crystal; symmetry; case; functional; M_tot(host cell + one B atom) − M_tot(host cell) [μ_B]
V3C2; Cmcm; boron in an interstitial position; r²SCAN; 0.00
Hf2Al4C5; R-3m; interstitial B; r²SCAN; 0.00
Ta3Al2N; P4132; boron in an interstitial position; r²SCAN; 0.00
akimotoite (MgSiO3); R-3; boron in an interstitial position; r²SCAN; 1